Simulation summary

GaAs(110) with OH singly bound to each top Ga and H singly bound to each top As, etch step *Ga + *OH + HCl(g) + H2O(g) → *Ga-Cl + H2O(g) + H2O(g) (HCl turning OH into H2O, with H2O as the proton's relay), periodic surface cell, 1.35 nm² in area by HSE06-D3(BJ)//r²SCAN+rVV10 (remark: not checked against measurements; a higher saddle may lie on the way; a lower path may exist; the saddle covers only a later part of the step; the saddle covers only part of the step; the saddle may be that of another motion; the surface is metastable, as it has a lower form) => reverse barrier height referenced to the adsorbed products 0.48 eV
NiO (100) surface, no adsorbates, etch step SOCl2(g) → Cl (on 1 Ni) + SOCl (on 2 Ni and 1 O), with the surface's Ni-O parted (SOCl2 breaking its S-Cl bond), periodic surface cell, 1.38 nm² in area by r²SCAN+rVV10 (remark: not checked against measurements; no Hubbard U; the path starts from an adduct; the saddle covers only a later part of the step; the saddle covers only part of the step; the saddle may be that of another motion) => reverse activation barrier, Ea,rev 0.17 eV
α-cristobalite SiO2(101) with a single-silanol density of 4.9 nm⁻², reaction Ga-O-H* + SiH(NMe2)3 → Ga-O-SiH(NMe2)2* + HNMe2 (next cycle's ligand exchange; following O-H* + GaMe3 → O-GaMe2* + CH4 and then O-GaMe2* + H2O → O-GaMe(OH)* + CH4 and then O-GaMe(OH)* + H2O → O-Ga(OH)2* + CH4; the grafted Ga is bonded to one O and one OH of the surface), simulation box cross-sectional area: 1.63 nm2 by RPBE//r²SCAN+rVV10 (remark: r2SCAN+rVV10 missed its lab check on barriers; a barrierless path may exist; a higher saddle may lie on the way; a lower path may exist; the by-product is still bonded; the starting surface has a lower form) => reverse activation barrier Ea,r with respect to the adsorbed products 0.52 eV
Si(100)-(2×1), with one Br on each dimer atom, etch step (*Si)2(*SiBr)SiBr + H2O(g) → (*Si)2(*SiBr)Si(OH) + HBr(g) (H2O replacing Br), 1.18 nm² cell by HSE06-D3(BJ)//r²SCAN+rVV10 (remark: r2SCAN+rVV10 missed its lab check on barriers; a higher saddle may lie on the way; the saddle covers only a later part of the step; the saddle covers only part of the step; the saddle may be that of another motion) => reverse activation barrier with respect to the adsorbed final state 0.64 eV
V_O near the SiO2/relaxed Si0.25Ge0.75(001) interface, 0.1 Å into the Si0.25Ge0.75 from interface 1, total charge 0, reaction: Si-Si + H2 → Si-H + H-Si by r2SCAN meta-GGA (remark: one path at one site in one model; may include a change elsewhere in the stack; not checked against measurements) => reverse energy barrier 1.99 eV
clean TiO2-terminated (001) surface of tetragonal SrTiO3, etch step *TiCl + HCl(g) → *TiCl-Cl + H (on 1 O) (HCl splitting its H-Cl bond; once the site has reacted with 1 HCl), periodic surface cell, 1.21 nm² in area by ωB97M-V//r²SCAN+rVV10 (remark: not checked against measurements; a higher saddle may lie on the way; other bonds change too; the product isn't quite the equation's; the saddle covers only a later part of the step; the saddle covers only part of the step; the saddle may be that of another motion) => reverse activation barrier, Ea,rev 1.24 eV
near-interface Ge dangling bond with three Ge back-bonds at GeO2/Ge(001), 1.5 Å into the Ge from interface 2, total charge 0, reaction: Ge-H + H2O → Ge-OH + H2 by r²SCAN+rVV10 (remark: one path at one site in one model; the products have a lower arrangement; not checked against measurements) => reverse energy barrier 1.50 eV, energy difference between final and initial states, E_f − Ei 0.35 eV
otherwise H-covered 3C-SiC(001)-2×1, reaction NH2* → NH* + H* (decomposition of an adsorbed fragment; the group's H moves to a surface Si atom that is bonded to its site) at the two atoms of one dimer (Si-NH2 and bare Si), slab model with a 1.52 nm² lateral cell by HSE06-D3(BJ)//r²SCAN+rVV10 (remark: r2SCAN+rVV10 missed its lab check on barriers; other bonds change too; the reference surface relaxed to a lower form) => barrier for the reverse reaction 0.63 eV
GaN(10-10) facet whose top Ga atoms each carry one OH and whose top N atoms each carry one H, etch step *Ga + *OH + HF(g) + NH3(g) → *Ga-F + H2O(g) + NH3(g) (HF turning OH into H2O, with NH3 as the proton's relay), simulation box with 0.99 nm² in-plane area by r²SCAN+rVV10 (remark: not checked against measurements; a higher saddle may lie on the way; the saddle covers only a later part of the step; the saddle covers only part of the step) => reverse activation barrier with respect to the adsorbed final state 0.21 eV
bare hexagonal La2O3(0001), reaction MoO2Cl2 → MoO2Cl* + Cl* (dissociative adsorption), slab model with a 1.20 nm² lateral cell by HSE06-D3(BJ)//r²SCAN+rVV10 (remark: r2SCAN+rVV10 missed its lab check on barriers; a higher saddle may lie on the way; a lower path may exist; the saddle covers only a later part of the step; the saddle covers only part of the step) => reverse barrier (largest rise from a minimum to a saddle) 1.03 eV
bare tetragonal W2N(001), of the β-Mo2N type, etch step *NH + HCl(g) → Cl (on 2 W) + *NH-H (HCl splitting its H-Cl bond; once the site has reacted with 1 HCl), periodic surface cell, 1.46 nm² in area by r²SCAN+rVV10 (remark: not checked against measurements; a barrierless path may exist; a higher saddle may lie on the way; a lower path may exist; the product is barely a minimum; the reference surface relaxed to a lower form; the saddle covers only a later part of the step; the saddle covers only part of the step; the surface is metastable, as it has a lower form) => reverse activation barrier, Ea,rev 0.02 eV
hydroxylated β-Ga2O3(010), with 5.8 terminal OH and 5.8 bridging OH per nm², reaction O-H* + Ga(NMe2)3 → O-Ga(NMe2)2* + HNMe2 (first ligand exchange), 1.37 nm² cell by r²SCAN+rVV10 (remark: this method missed its lab check on barriers; a higher saddle may lie on the way; other bonds change too; the saddle covers only a later part of the step; the saddle covers only part of the step) => Eb,rev referenced to the adsorbed products 0.22 eV
hydroxylated wurtzite ZnO(0001), with 5.6 bridging OH per nm², reaction OH* + H2S → SH* + H2O (surface group's replacement), 1.08 nm² cell by rev-vdW-DF2//r²SCAN+rVV10 (remark: not checked against measurements; a barrierless path may exist; a higher saddle may lie on the way; the polar slab has an unscreened field; the product isn't quite the equation's; the saddle covers only a later part of the step; the saddle covers only part of the step) => Eb,rev referenced to the adsorbed products 0.43 eV
bare (110)-oriented In0.5Ga0.5As substrate, etch step *InCl + HCl(g) → *InCl-Cl + H (on 1 As) (HCl splitting its H-Cl bond; once the site has reacted with 1 HCl), simulation box with 1.46 nm² in-plane area by RPBE//r²SCAN+rVV10 (remark: not checked against measurements; a higher saddle may lie on the way; other bonds change too; the alloy is an ordered stand-in; the product isn't quite the equation's; the saddle covers only a later part of the step; the saddle covers only part of the step) => reverse activation barrier 0.55 eV
an O vacancy near the interface of amorphous ZrO2 on amorphous Al2O3, 5.4 Å into the amorphous ZrO2 from interface 1, total charge 0, reaction: the O vacancy + H2 → 2 H on its cations by HISS (remark: one path at one site in one model; the H2 is bound to the site; a doubtful saddle; no saddle lies above both ends; more than one step, with one saddle converged; not checked against measurements) => reverse energy barrier 1.76 eV
bare β-Si3N4(0001) surface, reaction HfCl4 → HfCl3* + Cl* (dissociative adsorption), slab model with a 1.50 nm² lateral cell by r²SCAN+rVV10 (remark: this method missed its lab check on barriers; a higher saddle may lie on the way; other bonds change too; the saddle covers only a later part of the step; the saddle covers only part of the step) => barrier for the reverse reaction 2.14 eV
adsorbate-free Ge(100)-p(2×2) with tilted Ge–Ge dimers, etch step COF2(g) → COF (on 1 Ge) + F (on 1 Ge) (COF2 breaking its C-F bond), simulation box with 1.28 nm² in-plane area by r²SCAN+rVV10 (remark: not checked against measurements; the path starts from an adduct; the saddle covers only a later part of the step; the saddle covers only part of the step) => reverse activation barrier 1.64 eV
amorphous HfO2 at zero adsorbate coverage, etch step *HfBr3 + HBr(g) → *HfBr3-Br + H (on 1 O), where Br is shared with Hf and Hf (HBr splitting its H-Br bond; once the site has reacted with 3 HBr), periodic surface cell, 1.19 nm² in area by HSE06-D3(BJ)//r²SCAN+rVV10 (remark: not checked against measurements; a higher saddle may lie on the way; a lower path may exist; a surface atom is also pulled from its site; one patch of a glass that a learned potential made; other bonds change too; the product isn't quite the equation's; the saddle covers only a later part of the step; the saddle covers only part of the step; the saddle may be that of another motion) => reverse activation barrier, Ea,rev 0.82 eV
an N vacancy near the interface of SiO2 on the polar faces of Al0.25Ga0.75N, 5.9 Å into the Al0.25Ga0.75N from interface 2, the N face, (000-1), of Al0.25Ga0.75N against SiO2, total charge +1, reaction: the N vacancy + H2 → 2 H on its cations by HISS (remark: one path at one site in one model; the H2 is bound to the site; not checked against measurements) => reverse energy barrier 2.46 eV
O₂Si-back-bonded Si dangling bond near the SiO2/Si(111) interface, 1.4 Å into the amorphous SiO2 from interface 1, total charge 0, reaction: Si• + HCl → Si-Cl + H by r²SCAN+rVV10 (remark: one path at one site in one model; the released atom ends up bonded, not free; more than one step, with one saddle converged; not checked against measurements) => reverse energy barrier 1.46 eV
chlorinated α-Al2O3(0001), with 5.1 terminal Cl and 5.1 bridging OH per nm², reaction O-H* + ZrCp(NMe2)3 → O-Zr(C5H5)(NMe2)2* + HNMe2 (first ligand exchange), 1.37 nm² cell by RPBE//r²SCAN+rVV10 (remark: r2SCAN+rVV10 missed its lab check on barriers; a higher saddle may lie on the way; a lower path may exist; the saddle covers only a later part of the step; the saddle covers only part of the step) => reverse activation energy from an intermediate 3.80 eV
SiO2 on Si0.75Ge0.25(001) strained to Si, Si dangling bond (backed by two Si and one Ge, a model of the Pb1 centre) near the interface, 1.0 Å into the Si0.75Ge0.25 from interface 1, total charge 0, reaction: Si• + H2S → Si-SH + H by r2SCAN meta-GGA (remark: one path at one site in one model; an end point may not be fully relaxed; the end is hardly a minimum; not checked against measurements) => reverse energy barrier 0.01 eV, energy difference between final and initial states, E_f − Ei 1.72 eV
clean InAs(111)B-(2×2) surface, reaction Al(CH3)3(g) → Al(CH3)2* + CH3* (dissociative adsorption) at two atoms of one trimer (bare As and bare As), slab model with a 1.92 nm² lateral cell by r²SCAN+rVV10 (remark: this method missed its lab check on barriers; other bonds change too) => barrier for the reverse reaction 0.06 eV
Ga dangling bond with two Sb and one O back-bond near the Al2O3/Ga-terminated GaSb(001) interface, 0.2 Å into the GaSb from interface 1, the upper cation-terminated (001) face of GaSb against Al2O3, total charge 0, reaction: Ga• + H2O → Ga-OH + H by LC-ωPBE (remark: one path at one site in one model; the released atom ends up bonded, not free; more than one step, with one saddle converged; the products have a lower arrangement; not checked against measurements) => reverse energy barrier 1.04 eV
near-interface Ge dangling bond with three Ge back-bonds at HfO2/Ge(001), 0.7 Å into the Ge from interface 2, the lower (001) face of Ge against HfO2, total charge 0, reaction: Ge-H + HF → Ge-F + H2 by r²SCAN+rVV10 (remark: one path at one site in one model; an end point may not be fully relaxed; more than one step, with one saddle converged; HSE06 and r2SCAN have different tops; not checked against measurements) => reverse energy barrier 1.13 eV
hydroxylated anatase-phase TiO2 (001), terminal OH site density 4.7 per nm², reaction O-H* + O-Ti(NMe2)3* → (O)2Ti(NMe2)2* + HNMe2 (later ligand exchange; following O-H* + Ti(NMe2)4 → O-Ti(NMe2)3* + HNMe2; the grafted Ti is bonded to one O of the surface), slab model with a 1.28 nm² lateral cell by HSE06-D3(BJ)//r²SCAN+rVV10 (remark: r2SCAN+rVV10 missed its lab check on barriers; may be largely strain; the forward barrier counts from a state in which a bond has already changed; the starting surface has a lower form) => reverse barrier (largest rise from a minimum to a saddle) 0.29 eV
an As dangling bond (backed by three Ga) near the interface of HfO2 on GaAs(110), 1.2 Å into the GaAs from interface 2, the lower (110) face of GaAs against HfO2, total charge 0, reaction: As• + H2O → As-OH + H by r²SCAN+rVV10 (remark: one path at one site in one model; the released atom ends up bonded, not free; an end point may not be fully relaxed; the end is hardly a minimum; the climb out of an intermediate well exceeds this barrier; more than one step, with one saddle converged; not checked against measurements) => reverse energy barrier 0.00 eV
otherwise clean Si0.5Ge0.5(001)(2×1) of an unrelaxed epilayer lattice-locked to silicon, −2.0% biaxial strain, reaction Si2H5* → SiH(SiH3)* + H* (decomposition of an adsorbed fragment; the group's H moves to a surface Si atom that is three or more bonds from its site, and its Si atom bonds to a surface Si atom that is bonded to its site) at the two atoms of one dimer (Si-Si2H5 and Si-H), slab model with a 2.36 nm² lateral cell by RPBE//r²SCAN+rVV10 (remark: r2SCAN+rVV10 missed its lab check on barriers; a lower path may exist; a spin crossing wasn't calculated; a state with two lone dangling bonds may have a lower, spin-polarized form; a structure isn't fully relaxed; one random arrangement of the alloy) => reverse barrier (largest rise from a minimum to a saddle) 0.53 eV
fivefold-coordinated site on GaF3(01-12), ligand transfer F* + HBr → Br* + HF, which hands Br to a top Ga atom (originally bonded to 5 F), periodic surface cell, 2.01 nm² in area by r²SCAN+rVV10 (remark: this method missed its lab check on barriers; a higher saddle may lie on the way; a lower path may exist; the saddle covers only a later part of the step; the saddle covers only part of the step) => reverse barrier height referenced to the adsorbed products 1.29 eV
Si_db (back-bonded to two Si and one O) in the vicinity of the interface of HfO2/SiO2 on a Si(001) substrate (model no. 2), 0.5 Å into the Si from interface 1, the upper (001) face of Si against SiO2, total charge 0, reaction: Si• + NH3 → Si-NH2 + H by r2SCAN meta-GGA (remark: one path at one site in one model; the bonds that change differ from those named; the released atom ends up bonded, not free; not checked against measurements) => reverse energy barrier 1.43 eV
trivalent Si center back-bonded to two N atoms and one O atom near the Si(001)/Si2N2O interface, 3.4 Å into the amorphous Si2N2O from interface 2, total charge 0, reaction: Si• + HF → Si-F + H by LC-ωPBE (remark: one path at one site in one model; the released atom ends up bonded, not free; an end point may not be fully relaxed; more than one step, with one saddle converged; not checked against measurements) => reverse energy barrier 2.50 eV
bare Au(111), etch step SF6(g) → F (on 2 Au) + SF5 (on 2 Au), where the SF5 is held only through its F, with no bond from its S to the surface (SF6 breaking its S-F bond), 1.16 nm² cell by r²SCAN+rVV10 (remark: not checked against measurements; a higher saddle may lie on the way; the saddle covers only a later part of the step; the saddle covers only part of the step; the saddle may be that of another motion) => reverse activation barrier, Ea,rev 0.08 eV